First-principles data

With DFT-PBEsol, we obtain for BaGaMgSn₂ [I4̄m2] a formation energy of -0.45 eV per atom.
Calculations on a sheet of GaInTe₂ [P3̄m1] (1-layer) with MS-B86bl (remark: doubtful: it includes the strain energy of another functional's geometry) yield a formation energy of -0.34 eV per atom.
With r²SCAN+rVV10, we obtain for Sb₃SnTe₄Y₈ [R3̄m] a formation energy of -1.50 eV per atom.
With DFT-PBEsol, we obtain for Ta2Pt [I4/mcm] a formation energy of -0.43 eV per atom.
Calculations on CdZn2S3 [P31m] with DFT-r2SCAN yield a formation energy of -0.92 eV per atom.
With optPBE-vdW, we obtain for ThZn₄ [I4/mmm] (remark: doubtful: it includes the strain energy of another functional's geometry) a formation energy of -0.29 eV per atom.
Calculations on a sheet of Sc2BiSbTe6 [Pm] (1 layer) with DFT (LDA) (remark: doubtful: it includes the strain energy of another functional's geometry) yield a formation energy of -0.60 eV per atom.
Calculations on I₄In₂RbTl [P2/m] with DFT-r2SCAN yield a formation energy of -0.98 eV per atom.
Calculations on Cu₃Pd₃TiY [Pm] with DFT (LDA) (remark: doubtful: it includes the strain energy of another functional's geometry) yield a formation energy of -0.42 eV per atom.
With DFT-HSE06, we obtain for As₂Ba₂Mg [Cmc2₁] a formation energy of -1.21 eV per atom.
Calculations on Mg₃Si₂Y₃Zn [P6̄2m] with DFT-PBEsol yield a formation energy of -0.55 eV per atom.
With DFT-r2SCAN, we obtain for Pb2HgSnTe4 [P2/m] a formation energy of -0.31 eV per atom.
With PET-OMat-S (machine-learned potential), we obtain for Al₇GaPd₆Sr₄Zn₂ [I4̄2m] a formation energy of -0.61 eV per atom.
Calculations on I₄K₂Pt [P4/mmm] with MACE-MPA-0+D3(BJ) (machine-learned potential) yield a formation energy of -1.14 eV per atom.
Calculations on AsTe₂ [C2/m] with GAM (remark: doubtful: it includes the strain energy of another functional's geometry) yield a formation energy of 0.14 eV per atom.
Calculations on Ca2ZrSnN4 [P2/m] with MACE-MPA-0 (machine-learned potential) yield a formation energy of -0.96 eV per atom.